DFT results

Q: What does PBEsol+D3(BJ) give for the (010) surface plane of B₄PAs₂Sb (Cm, #8) (8.5 Å film) (remark: doubtful: it includes the strain energy of another functional's geometry)?
A: The surface energy is 1.95 J/m2.

Task: estimate the r²SCAN result for the (110) surface of La4As2TeS (Imma) (6.1 Å film).
Answer: surface energy 0.59 J/m2

Task: estimate the MACE-MPA-0 (machine-learned potential) result for the (10-10) surface of Ba2LaAg6 (P6/mmm) (21.6 Å film).
Answer: surface energy 0.57 J/m2

Q: What does HISS give for the (010) surface plane of Nb₈Fe (Fmmm, #69) (9.7 Å film) (remark: doubtful: it includes the strain energy of another functional's geometry)?
A: The surface energy is 2.57 J/m2.

Task: estimate the LDA result for the (100) surface plane of Ni₂HfGe₂ (P4/nmm, #129) (3.8 Å film) (remark: doubtful: it includes the strain energy of another functional's geometry).
Answer: surface energy 1.56 J/m2

Task: estimate the GGA-PBEsol result for the (10-10) surface plane of Zr₃IrGa₅ (P-62m, #189) (17.2 Å film).
Answer: surface energy 1.65 J/m2

Task: estimate the HISS result for the (100) surface of Ga4GeSb2Te (I-42m) (15.1 Å film) (remark: doubtful: it includes the strain energy of another functional's geometry).
Answer: surface energy 0.89 J/m2

Q: What does vdW-DF-C09 give for the (10-10) surface plane of La₃CoAl₃Sn₂ (P-62m, #189) (19.2 Å film) (remark: doubtful: it includes the strain energy of another functional's geometry)?
A: The surface energy is 1.15 J/m2.

Task: estimate the LDA result for the (10-10) surface plane of LaNiAl₄Ge₂ (R-3m, #166) (5.9 Å film) (remark: doubtful: it includes the strain energy of another functional's geometry).
Answer: surface energy 1.54 J/m2

Task: estimate the r2SCAN+rVV10 result for the (11-20) surface plane of AuAg (P-6m2, #187) (7.1 Å film) (remark: doubtful: it includes the strain energy of another functional's geometry).
Answer: surface energy 1.36 J/m2

Q: What does r²SCAN give for the (001) surface plane of Au₅Cu₂ (C2/c, #15) (10.9 Å film) (remark: doubtful: the cells may differ in a second way, such as a distortion that only some of them made, so their differences needn't come from the stated change)?
A: The surface energy is 1.02 J/m2.

Task: estimate the SevenNet-0 (machine-learned potential) result for the (010) surface plane of ordered BaSe₀.₅Te₀.₅ (Pmmn, #59) (16.9 Å film).
Answer: surface energy 0.19 J/m2

Task: estimate the SevenNet-0 (machine-learned potential) result for the (001) surface plane of Ni₂SeTe₂ (P-1, #2) (9.9 Å film).
Answer: surface energy 0.03 J/m2

Q: What does HSE06 give for the (110) surface plane of ScHfP₂ (I4₁/amd, #141) (7.4 Å film) (remark: doubtful: it includes the strain energy of another functional's geometry)?
A: The surface energy is 1.72 J/m2.

Q: What does SevenNet-0 (machine-learned potential) give for the (110) surface of LiFeSi2O6 (C2/c) (12.6 Å film) (remark: not the ground state)?
A: The surface energy is 0.56 J/m2.

Q: What does LDA give for the (110) surface of IrRhNi2Al4 (P4/mmm) (10.4 Å film) (remark: doubtful: it includes the strain energy of another functional's geometry)?
A: The surface energy is 2.17 J/m2.